ZnIr2Se4 (Fd-3m) | r²SCAN | specific heat at constant volume at 298 K: 0.214 kJ/(kg K)
Ag2(NH3)4SO4 (P-421c) | r2SCAN+rVV10 and r2SCAN | maximum longitudinal piezoelectric coefficient e33*: 0.04 C/m2 | highest longitudinal piezoelectric charge constant d: 1.8 pC/N | max. piezo charge constant d (shear mode): 3.3 pC/N | absolute hydrostatic piezoelectric constant dh: 0.0 pC/N | maximum longitudinal piezoelectric voltage coefficient: 38.2 mV m/N | maximum k_t²: 0.1 %
ordered GeTe0.875Se0.125 (R3m), electron transport | HSE06+SOC | (PF/τ)_max (300 K, abs(S) ≥ 100 μV/K): 2.6 ×10¹⁰ W/(m K² s)
Ga2SeS2 (Imm2) | r²SCAN | phonon contribution to the Helmholtz free energy (T = 50 K): 38 meV atom⁻¹ | phonon contribution to the Helmholtz free energy (T = 100 K): 34 meV atom⁻¹ | phonon contribution to the Helmholtz free energy (T = 200 K): 17 meV atom⁻¹ | phonon contribution to the Helmholtz free energy (T = 298 K): -10 meV atom⁻¹ | phonon contribution to the Helmholtz free energy (T = 600 K): -135 meV atom⁻¹ | phonon contribution to the Helmholtz free energy (T = 1000 K): -359 meV atom⁻¹